First-principles data

Calculations on Zr3Si in P42/n, tetragonal with r2SCAN yield a fully quasi-harmonic mean linear thermal expansivity at T = 300 K computed with r2SCAN of 7.4 ppm/K and a degree of cancellation of the positive thermal expansivity contribution by negative-γ phonon modes at T = 300 K (r2SCAN meta-GGA) of 0.00 %.
Calculations on alpha-PbO2-type SnO2 in Pbcn, orthorhombic with r2SCAN yield a fully quasi-harmonic mean linear thermal expansivity at T = 300 K computed with r2SCAN of 4.1 ppm/K and a degree of cancellation of the positive thermal expansivity contribution by negative-γ phonon modes at T = 300 K (r2SCAN meta-GGA) of 4 %. As measured, SnO2 (P42/mnm) has a linear thermal expansion coefficient of 4.2 10⁻⁶/K (mean, within about 25-1000 C).